DFT results

With DFT-PBEsol, we obtain for ordered Hf0.5Zr0.5C (space group Pmmn, no. 59) a DOS within ~0.2 eV of E_F of 0.145 states/eV per atom. With DFT-r2SCAN, we obtain for a (1 0 0) slab of CoNiGeSi (space group P21, no. 4) (9.2-Å-thick slab) a DOS within ~0.2 eV of E_F of 0.610 states/eV per atom. Calculations on the (001) surface of FeTi2S2Se2 (space group C2/m) (15.7 Å film) with DFT-PBE (remark: doubtful) yield a DOS within ~0.2 eV of E_F of 0.532 states/eV per atom. With DFT-PBEsol, we obtain for a (1 1 0) slab of MnZn (space group Pm-3m, no. 221) (8.3-Å-thick slab) a DOS within ~0.2 eV of E_F of 0.930 states/eV per atom, a DOS spin polarization near E_F of -60.20 % and a largest atomic spin magnetic moment of 3.270 μB. Calculations on a (10-10) slab of CaNi2Si (space group P63/mmc, no. 194) (6.8-Å-thick slab) with DFT-PBE yield a DOS within ~0.2 eV of E_F of 0.723 states/eV per atom. With DFT (LDA), we obtain for a (0 0 1) slab of Ta2NbGe3Si3 (space group C2, no. 5) (20.1-Å-thick slab) a DOS within ~0.2 eV of E_F of 0.587 states/eV per atom. Calculations on a (1 1 1) slab of Pt3Hg (space group Pm-3m, no. 221) (11.6-Å-thick slab) with DFT (LDA) yield a DOS within ~0.2 eV of E_F of 1.034 states/eV per atom. With DFT (LDA), we obtain for a (0 1 0) slab of RuRhCoAl3 (space group Amm2, no. 38) (6.2-Å-thick slab) a DOS within ~0.2 eV of E_F of 0.812 states/eV per atom.